With r2SCAN+rVV10, we obtain for Cr9Te (space group P4/nmm) a ΔHf of 0.01 eV/atom.
Calculations on HfNbWFe3 (space group R3m) with r²SCAN yield a maximum magnetic moment on an individual atom of 2.44 μB, a spontaneous magnetization of 0.00 T, an unsigned degree of spin polarisation at EF of 0.00 % and a lowest energy among non-FM spin configurations, referenced to FM of -97 meV per magnetic atom.
With r²SCAN, we obtain for TiNi5Ge (space group Cm) a magnetization M of 0.00 μB per atom.
Calculations on Sn2VO5 (space group P21/c) with r2SCAN+U+rVV10 yield a formation energy with respect to competing phases of 24 meV/atom.
With r²SCAN, we obtain for YGa3N4 (space group Cmc21) a cell volume per atom of 12.4 Å^3/atom.
With HSE06, we obtain for NaSrP (space group P-62m) a theoretical Eg of 2.00 eV.
With r2SCAN+rVV10, we obtain for a Cu3CdAs4(110) slab (space group I-42m) (remark: perhaps lowered by a distortion) a surface energy σ of 0.32 J/m².
With r²SCAN, we obtain for a Co2Pt(01-11) slab (space group P-3m1) an E_vac − EF of 5.14 eV.
Calculations on Ag3VO4 (space group Pmn21) with DD-r2SCANH with spin-orbit coupling yield an excess of the smallest direct bandgap over the fundamental bandgap at the DD-r2SCANH level of 0.04 eV.
With r²SCAN, we obtain for a Pb2AlOsO6(211) slab (space group Fm-3m) a surface energy σ of 1.00 J/m².
Calculations on YRhW3O12 (space group R-3) with an optimally tuned hybrid (PBE-based) yield a tuned short-range exact-exchange admixture of 18.0 % and a WF spread Ω for the orbital used to tune the hybrid of 4.73 Å².
With r²SCAN, we obtain for Ba2SmMgN3 (space group P-1) (remark: 4f levels left out) a theoretical minimum direct band gap of 0.93 eV.
With the learned potential PET-MAD, at its own relaxed structure and not DFT's, we obtain for LaO2 (space group P1) a volume V after geometry optimisation with a machine-learned force field of 16.60 Å^3/atom, a formation energy from a machine learning potential at its own optimized geometries of -3.056 eV/atom and a ΔE_MLIP vs. competing phases (all phases MLIP-relaxed) of 108 meV/atom.
With r²SCAN, we obtain for Ga4Al10O17 (space group R-3m) a crystal density of 4.23 g/cm^3, an energy of cohesion of 5.80 eV/atom and a D(EF) of 0.054 per eV per atom.
With r²SCAN, we obtain for Ti6S (space group Cmcm) a maximum magnetic moment on an individual atom of 1.16 μB, a spontaneous magnetization of 0.00 T, an unsigned degree of spin polarisation at EF of 0.00 % and a lowest energy among non-FM spin configurations, referenced to FM of -35 meV per magnetic atom.
With r²SCAN, we obtain for a Zn2SnGeP4(001) slab (space group I-4) a surface energy σ of 0.93 J/m².
Calculations on Ti2TaB6 (space group P6/mmm) with r²SCAN yield a ΔHf of -1.01 eV/atom.
Calculations on Fe2GeO5 (space group Pmc21) with HSE06 yield a maximum magnetic moment on an individual atom of 3.72 μB, a spontaneous magnetization of 0.00 T and a lowest energy among non-FM spin configurations, referenced to FM of -259 meV per magnetic atom.
Calculations on Zn3MoO5 (space group P3) with r²SCAN yield a crystal density of 5.76 g/cm^3, a formation energy with respect to competing phases of 60 meV/atom, an energy of cohesion of 4.44 eV/atom and a D(EF) of 0.05 per eV per atom.
Calculations on SeO2 (space group Cccm) with r2SCAN+rVV10 yield a ΔHf of -0.71 eV/atom. Experimentally, SeO2 (P42/mbc) has a formation enthalpy of -225.35 kJ/mol (298 K).
With r2SCAN+rVV10, we obtain for B8 FeO (space group P63/mmc) a shear modulus of 115 GPa and a modulus of elasticity of 295 GPa. As measured, FeO (wüstite, Fm-3m) has a shear modulus of 47 GPa (298 K, polycrystalline average).
Calculations on FeGa2S5 (space group P2/c) with r2SCAN+rVV10 (remark: the magnetic order is undecided) yield a maximum magnetic moment on an individual atom of 2.29 μB and a spontaneous magnetization of 0.00 T.
With r²SCAN, we obtain for ScZn2Ge3 (space group P3m1) a ΔHf of -0.28 eV/atom.
With r2SCAN+rVV10, we obtain for Ni2MoS5 (space group P3m1) (remark: the magnetic order is undecided) a maximum magnetic moment on an individual atom of 0.83 μB, a spontaneous magnetization of 0.03 T, an unsigned degree of spin polarisation at EF of 24 % and a lowest energy among non-FM spin configurations, referenced to FM of 0.0 meV per magnetic atom.
Calculations on BaCl2F8 (space group I-4) with r²SCAN yield a magnetization M of 0.00 μB per atom.
Calculations on Y6Fe3Ni (space group R-3m) with r²SCAN yield a ΔHf of 0.06 eV/atom.
Calculations on RuIr2O7 (space group P-1) with r2SCAN+rVV10 yield a ΔHf of -0.95 eV/atom.
With r2SCAN+U, we obtain for Mg2FeReO6 (space group R3) a crystal density of 6.18 g/cm^3, a formation energy with respect to competing phases of 54 meV/atom and a D(EF) of 0.29 per eV per atom.
With PBEsol, we obtain for Ta12CrAl5C6 (space group P-62m) a magnetization M of 0.04 μB per atom.
With PBEsol, quasi-harmonic to first order, we obtain for pyrite-type OsTe2 an average linear thermal expansion coefficient at 300 K (PBEsol) of 6.3 ppm/K, a linear thermal expansivity α averaged from 300 K to 1000 K using the PBEsol functional of 6.6 ppm/K, a mode-averaged Grüneisen parameter at 300 K calculated with the PBEsol functional of 1.52 and a PBEsol thermal pressure coefficient at 300 K of 2.75 MPa/K.
With r²SCAN, we obtain for the (101) surface of V2Mo2C3 (space group C2/m) a surface energy σ of 2.02 J/m².
With r²SCAN, we obtain for In2O (space group P4/nmm) a ΔHf of -1.02 eV/atom.